Relaxed structures from a DFT study of RuF5 adsorbed on Al-terminated RuAl(100) precovered with 2.8 CH3CH(CH2)CH3 per nm²

They can include metastable forms and reference structures, such as a clean host or a free molecule. Learned potentials proposed many of the starting structures, and made any amorphous part.

A slab (Al48C12F5H27Ru37), relaxed in rev-vdW-DF2 with the first 48 atoms held:
129
Lattice="10.7907 0 0 -4.1503 9.9606 0 0 0 27.5" pbc="T T F"
Al 0 0 6
Al 4.15 0.83 6
Al 8.3 1.66 6
Al 1.66 2.49 6
Al 5.81 3.32 6
Al -0.83 4.15 6
Al 3.32 4.98 6
Al 7.471 5.81 6
Al 0.83 6.64 6
Al 4.98 7.471 6
Al -1.66 8.3 6
Al 2.49 9.131 6
Ru 2.075 0.415 7.496
Ru 6.225 1.245 7.496
Ru -0.415 2.075 7.496
Ru 3.735 2.905 7.496
Ru 7.886 3.735 7.496
Ru 1.245 4.565 7.496
Ru 5.395 5.395 7.496
Ru -1.245 6.225 7.496
Ru 2.905 7.056 7.496
Ru 7.055 7.886 7.496
Ru 0.415 8.716 7.496
Ru 4.565 9.546 7.496
Al 0 0 8.993
Al 4.15 0.83 8.993
Al 8.3 1.66 8.993
Al 1.66 2.49 8.993
Al 5.81 3.32 8.993
Al -0.83 4.15 8.993
Al 3.32 4.98 8.993
Al 7.471 5.81 8.993
Al 0.83 6.64 8.993
Al 4.98 7.471 8.993
Al -1.66 8.3 8.993
Al 2.49 9.131 8.993
Ru 2.075 0.415 10.489
Ru 6.225 1.245 10.489
Ru -0.415 2.075 10.489
Ru 3.735 2.905 10.489
Ru 7.886 3.735 10.489
Ru 1.245 4.565 10.489
Ru 5.395 5.395 10.489
Ru -1.245 6.225 10.489
Ru 2.905 7.056 10.489
Ru 7.055 7.886 10.489
Ru 0.415 8.716 10.489
Ru 4.565 9.546 10.489
Al 0.003 0.001 11.965
Al 4.166 0.83 11.992
Al 8.292 1.652 11.998
Al 1.654 2.506 11.979
Al 5.809 3.341 11.996
Al -0.825 4.151 11.978
Al 3.342 4.978 11.997
Al 7.457 5.789 11.996
Al 0.824 6.643 11.991
Al 4.967 7.452 11.995
Al -1.661 8.3 11.963
Al 2.494 9.141 11.982
Ru 2.099 0.433 13.49
Ru 6.22 1.272 13.546
Ru -0.432 2.069 13.516
Ru 3.745 2.884 13.515
Ru 7.885 3.703 13.53
Ru 1.263 4.604 13.533
Ru -1.243 6.228 13.51
Ru 2.88 7.04 13.522
Ru 7.039 7.864 13.495
Ru 0.415 8.718 13.505
Ru 4.576 9.552 13.518
Ru 5.398 5.404 13.574
Al 1.655 2.506 14.803
Al -0.824 4.157 14.779
Al -1.672 8.303 14.751
Al 2.49 9.141 14.772
Al -4.124 9.949 14.762
Al 5.807 3.319 14.941
Al 3.318 4.96 14.937
Al 7.497 5.794 14.928
Al 4.948 7.494 14.932
Al 4.142 0.812 15.06
Al 8.299 1.631 15.106
Al 0.808 6.662 15.088
Ru 5.387 5.427 16.641
F 5.782 3.384 16.721
F 3.35 4.929 16.717
F 7.434 5.873 16.706
F 4.99 7.488 16.712
H 2.167 2.174 16.803
H 2.894 9.324 16.932
H -0.811 4.625 16.96
C 3.918 0.867 17.067
C 8.501 1.741 17.111
C 0.819 6.878 17.088
H -2.736 9.7 17.092
H 9.438 2.32 17.246
H 1.077 7.943 17.241
H 4.788 1.424 17.448
H -1.328 7.036 17.407
H 7.701 2.396 17.501
H 1.669 6.312 17.511
H -0.141 9.797 17.455
C 2.631 1.492 17.606
H 5.258 9.795 17.625
C 1.573 0.444 17.932
C -0.446 6.571 17.9
C 8.593 0.487 17.995
C -0.701 5.069 17.979
C 3.159 9.628 17.974
H 0.607 0.9 18.186
H 6.456 0.249 18.355
H 0.152 4.551 18.448
H -1.628 4.819 18.515
H 3.249 8.69 18.54
H 3.583 3.219 18.559
F 5.381 5.419 18.576
C 2.861 2.427 18.797
H -2.253 9.794 18.791
H 1.921 2.898 19.125
C -0.367 7.147 19.32
H -0.199 8.235 19.293
C 8.907 0.858 19.452
H 9.818 1.47 19.525
H 3.26 1.842 19.641
H 8.081 1.452 19.877
H 0.476 6.696 19.869
H -1.292 6.954 19.886
H 4.894 9.922 20.077

A slab (Al48C12F5H27Ru37), relaxed in rev-vdW-DF2 with the first 48 atoms held:
129
Lattice="10.7907 0 0 -4.1503 9.9606 0 0 0 27.5" pbc="T T F"
Al 0 0 6
Al 4.15 0.83 6
Al 8.3 1.66 6
Al 1.66 2.49 6
Al 5.81 3.32 6
Al -0.83 4.15 6
Al 3.32 4.98 6
Al 7.471 5.81 6
Al 0.83 6.64 6
Al 4.98 7.471 6
Al -1.66 8.3 6
Al 2.49 9.131 6
Ru 2.075 0.415 7.496
Ru 6.225 1.245 7.496
Ru -0.415 2.075 7.496
Ru 3.735 2.905 7.496
Ru 7.886 3.735 7.496
Ru 1.245 4.565 7.496
Ru 5.395 5.395 7.496
Ru -1.245 6.225 7.496
Ru 2.905 7.056 7.496
Ru 7.055 7.886 7.496
Ru 0.415 8.716 7.496
Ru 4.565 9.546 7.496
Al 0 0 8.993
Al 4.15 0.83 8.993
Al 8.3 1.66 8.993
Al 1.66 2.49 8.993
Al 5.81 3.32 8.993
Al -0.83 4.15 8.993
Al 3.32 4.98 8.993
Al 7.471 5.81 8.993
Al 0.83 6.64 8.993
Al 4.98 7.471 8.993
Al -1.66 8.3 8.993
Al 2.49 9.131 8.993
Ru 2.075 0.415 10.489
Ru 6.225 1.245 10.489
Ru -0.415 2.075 10.489
Ru 3.735 2.905 10.489
Ru 7.886 3.735 10.489
Ru 1.245 4.565 10.489
Ru 5.395 5.395 10.489
Ru -1.245 6.225 10.489
Ru 2.905 7.056 10.489
Ru 7.055 7.886 10.489
Ru 0.415 8.716 10.489
Ru 4.565 9.546 10.489
Al -0.001 0.005 11.979
Al 4.15 0.833 11.962
Al 8.319 1.663 11.98
Al 1.663 2.482 11.991
Al 5.801 3.335 11.994
Al -0.844 4.168 11.998
Al 3.33 4.987 11.981
Al 7.491 5.816 11.997
Al 0.819 6.62 11.993
Al 4.978 7.46 11.997
Al -1.675 8.279 11.993
Al 2.491 9.134 11.963
Ru 2.077 0.414 13.505
Ru 6.235 1.276 13.489
Ru -0.39 2.104 13.541
Ru 3.728 2.908 13.514
Ru 7.859 3.736 13.524
Ru 1.241 4.532 13.518
Ru 5.424 5.403 13.545
Ru 2.909 7.066 13.515
Ru 7.03 7.874 13.53
Ru 0.403 8.694 13.487
Ru 4.567 9.528 13.511
Ru -1.237 6.234 13.572
Al 4.16 0.822 14.743
Al 0.004 0.004 14.786
Al 8.314 1.658 14.811
Al 3.331 4.985 14.775
Al 2.47 9.15 14.756
Al -0.851 4.146 14.932
Al 7.474 5.813 14.944
Al 0.87 6.622 14.925
Al -1.675 8.324 14.93
Al 1.679 2.457 15.094
Al 5.787 3.311 15.062
Al 4.955 7.457 15.098
Ru -1.186 6.262 16.638
F -0.879 4.199 16.71
F 7.561 5.856 16.723
F 0.873 6.649 16.706
F -1.525 8.33 16.705
H 7.688 1.884 16.834
H 3.432 5.388 16.973
H 5.594 0.436 17.092
C 1.741 2.556 17.1
C 5.914 3.163 17.069
C 4.969 7.719 17.097
H -3.46 9.895 17.061
H 5.105 8.815 17.205
H 1.764 3.644 17.302
H 2.728 2.176 17.439
H 6.2 4.167 17.421
H -0.341 2.155 17.546
H 4.905 2.965 17.474
H 5.896 7.273 17.502
C 6.889 2.126 17.627
H 2.855 7.763 17.589
C 6.195 0.807 17.946
C 0.649 1.928 17.985
C 3.577 5.796 18.003
C 3.784 7.304 17.982
C 0.785 0.414 18.062
H 6.905 0.019 18.23
H 1.775 0.105 18.437
H 4.456 5.277 18.415
H 8.248 3.549 18.585
H 2.681 5.506 18.572
F -1.168 6.237 18.571
H 6.655 9.918 18.701
H 5.491 0.948 18.783
C 7.691 2.633 18.827
H 8.405 1.873 19.184
H 0.468 3.623 19.346
C 0.672 2.542 19.39
C 3.975 7.791 19.427
H 4.144 8.878 19.466
H 6.999 2.865 19.654
H 1.66 2.393 19.856
H 4.859 7.307 19.875
H -0.082 2.081 20.047
H 3.099 7.557 20.051

A slab (Al48C12F5H27Ru37), relaxed in rev-vdW-DF2 with the first 48 atoms held:
129
Lattice="10.7907 0 0 -4.1503 9.9606 0 0 0 27.5" pbc="T T F"
Al 0 0 6
Al 4.15 0.83 6
Al 8.3 1.66 6
Al 1.66 2.49 6
Al 5.81 3.32 6
Al -0.83 4.15 6
Al 3.32 4.98 6
Al 7.471 5.81 6
Al 0.83 6.64 6
Al 4.98 7.471 6
Al -1.66 8.3 6
Al 2.49 9.131 6
Ru 2.075 0.415 7.496
Ru 6.225 1.245 7.496
Ru -0.415 2.075 7.496
Ru 3.735 2.905 7.496
Ru 7.886 3.735 7.496
Ru 1.245 4.565 7.496
Ru 5.395 5.395 7.496
Ru -1.245 6.225 7.496
Ru 2.905 7.056 7.496
Ru 7.055 7.886 7.496
Ru 0.415 8.716 7.496
Ru 4.565 9.546 7.496
Al 0 0 8.993
Al 4.15 0.83 8.993
Al 8.3 1.66 8.993
Al 1.66 2.49 8.993
Al 5.81 3.32 8.993
Al -0.83 4.15 8.993
Al 3.32 4.98 8.993
Al 7.471 5.81 8.993
Al 0.83 6.64 8.993
Al 4.98 7.471 8.993
Al -1.66 8.3 8.993
Al 2.49 9.131 8.993
Ru 2.075 0.415 10.489
Ru 6.225 1.245 10.489
Ru -0.415 2.075 10.489
Ru 3.735 2.905 10.489
Ru 7.886 3.735 10.489
Ru 1.245 4.565 10.489
Ru 5.395 5.395 10.489
Ru -1.245 6.225 10.489
Ru 2.905 7.056 10.489
Ru 7.055 7.886 10.489
Ru 0.415 8.716 10.489
Ru 4.565 9.546 10.489
Al 0.006 0.001 11.965
Al 4.168 0.827 11.995
Al 8.29 1.654 11.996
Al 1.657 2.507 11.975
Al 5.809 3.339 11.996
Al -0.826 4.151 11.977
Al 3.343 4.975 11.997
Al 7.456 5.789 11.993
Al 0.821 6.644 11.99
Al 4.966 7.452 11.993
Al -1.658 8.302 11.965
Al 2.491 9.142 11.982
Ru 2.104 0.434 13.498
Ru 6.221 1.273 13.549
Ru -0.434 2.067 13.507
Ru 3.75 2.88 13.521
Ru 7.884 3.707 13.529
Ru 1.261 4.607 13.534
Ru -1.247 6.228 13.507
Ru 2.876 7.04 13.516
Ru 7.04 7.866 13.488
Ru 0.416 8.713 13.516
Ru 4.576 9.554 13.514
Ru 5.401 5.402 13.573
Al 1.648 2.509 14.775
Al -0.827 4.153 14.782
Al -1.676 8.303 14.755
Al 2.494 9.142 14.772
Al -4.122 9.948 14.767
Al 3.323 4.961 14.929
Al 7.498 5.8 14.93
Al 4.949 7.494 14.917
Al 5.813 3.319 14.952
Al 4.156 0.815 15.085
Al 8.298 1.637 15.096
Al 0.794 6.651 15.095
Ru 5.409 5.436 16.638
F 5.797 3.385 16.732
F 3.385 4.94 16.706
F 7.447 5.926 16.705
F 4.995 7.485 16.696
H 2.131 2.526 16.871
H 2.953 9.336 16.982
C 4.052 0.626 17.091
C 8.562 1.737 17.092
H -1.208 4.805 17.088
C 0.863 6.727 17.102
H -2.173 9.922 17.12
H 9.47 2.364 17.196
H 1.855 7.17 17.316
H 0.44 9.65 17.323
H 1.247 4.624 17.441
H 5.394 9.79 17.442
H 7.744 2.334 17.536
H 0.126 7.474 17.459
H 4.642 1.437 17.556
C 2.665 0.579 17.748
C 2.071 1.98 17.845
C 8.762 0.461 17.919
C 0.71 5.447 17.946
C 3.331 9.601 17.999
C -0.75 5.034 18.075
H 1.021 1.988 18.168
H 6.677 0.218 18.481
H 2.664 2.617 18.523
H -1.371 5.838 18.501
H 3.471 8.649 18.531
F 5.38 5.458 18.569
H -0.874 4.135 18.697
H -1.073 8.86 19.079
C -1.458 9.889 19.137
H 2.426 5.829 19.24
C 9.234 0.771 19.347
H 10.168 1.352 19.345
C 1.349 5.616 19.329
H -2.462 9.852 19.588
H 3.353 0.497 19.811
H 8.474 1.368 19.877
H 1.232 4.705 19.939
H 0.875 6.449 19.874
H 5.258 9.808 19.922

A slab (Al48C12H27Ru36), relaxed in rev-vdW-DF2 with the first 48 atoms held:
123
Lattice="10.7907 0 0 -4.1503 9.9606 0 0 0 27.5" pbc="T T F"
Al 0 0 6
Al 4.15 0.83 6
Al 8.3 1.66 6
Al 1.66 2.49 6
Al 5.81 3.32 6
Al -0.83 4.15 6
Al 3.32 4.98 6
Al 7.471 5.81 6
Al 0.83 6.64 6
Al 4.98 7.471 6
Al -1.66 8.3 6
Al 2.49 9.131 6
Ru 2.075 0.415 7.496
Ru 6.225 1.245 7.496
Ru -0.415 2.075 7.496
Ru 3.735 2.905 7.496
Ru 7.886 3.735 7.496
Ru 1.245 4.565 7.496
Ru 5.395 5.395 7.496
Ru -1.245 6.225 7.496
Ru 2.905 7.056 7.496
Ru 7.055 7.886 7.496
Ru 0.415 8.716 7.496
Ru 4.565 9.546 7.496
Al 0 0 8.993
Al 4.15 0.83 8.993
Al 8.3 1.66 8.993
Al 1.66 2.49 8.993
Al 5.81 3.32 8.993
Al -0.83 4.15 8.993
Al 3.32 4.98 8.993
Al 7.471 5.81 8.993
Al 0.83 6.64 8.993
Al 4.98 7.471 8.993
Al -1.66 8.3 8.993
Al 2.49 9.131 8.993
Ru 2.075 0.415 10.489
Ru 6.225 1.245 10.489
Ru -0.415 2.075 10.489
Ru 3.735 2.905 10.489
Ru 7.886 3.735 10.489
Ru 1.245 4.565 10.489
Ru 5.395 5.395 10.489
Ru -1.245 6.225 10.489
Ru 2.905 7.056 10.489
Ru 7.055 7.886 10.489
Ru 0.415 8.716 10.489
Ru 4.565 9.546 10.489
Al 0.013 0.004 11.978
Al 4.155 0.822 11.997
Al 8.296 1.658 11.991
Al 1.647 2.494 11.983
Al 5.806 3.318 11.97
Al -0.829 4.148 11.973
Al 3.321 4.968 11.971
Al 7.483 5.805 11.973
Al 0.829 6.65 11.992
Al 4.97 7.48 11.971
Al -1.661 8.307 11.976
Al 2.491 9.129 11.975
Ru 2.103 0.432 13.541
Ru 6.222 1.245 13.521
Ru -0.444 2.066 13.539
Ru 3.729 2.871 13.53
Ru 7.889 3.708 13.522
Ru 1.242 4.592 13.524
Ru 5.402 5.404 13.509
Ru -1.217 6.234 13.525
Ru 2.883 7.039 13.524
Ru 7.048 7.879 13.52
Ru 0.412 8.717 13.534
Ru 4.575 9.574 13.527
Al 0.024 0.005 14.805
Al 1.634 2.51 14.807
Al 5.808 3.315 14.769
Al -0.827 4.152 14.776
Al 3.325 4.958 14.774
Al 7.497 5.79 14.777
Al 4.951 7.485 14.777
Al -1.659 8.303 14.787
Al 2.489 9.133 14.757
Al 4.184 0.821 15.082
Al 8.266 1.646 15.088
Al 0.833 6.658 15.09
H 2.344 2.169 17.047
C 4.018 0.776 17.099
C 8.282 1.755 17.108
H -1.027 4.852 17.134
C 0.958 6.782 17.108
H 3.777 8.96 17.136
H 4.486 3.494 17.229
H 8.699 2.756 17.331
H 1.486 7.738 17.297
H -0.556 9.737 17.317
H 9.986 0.434 17.362
H -1.113 7.34 17.424
H 7.236 1.794 17.476
H 1.648 5.996 17.481
H 5.022 0.776 17.568
C 3.15 1.847 17.77
C 9.053 0.705 17.921
C -0.323 6.754 17.954
C 3.954 3.1 18.114
C -0.847 5.329 18.117
C 4.089 9.385 18.107
H 3.314 3.906 18.507
H -0.108 4.704 18.649
H 4.659 8.606 18.639
H 1.77 0.468 18.748
H -1.797 5.289 18.673
H 3.173 9.592 18.685
H 4.717 2.864 18.875
C 2.414 1.324 19.007
H -0.677 2.145 19.174
H 0.215 8.441 19.231
C 9.492 1.245 19.287
C -0.128 7.4 19.331
H 1.784 2.101 19.468
H 3.141 0.98 19.761
H 10.068 0.5 19.86
H 8.605 1.523 19.881
H 0.634 6.847 19.904
H -1.062 7.402 19.918
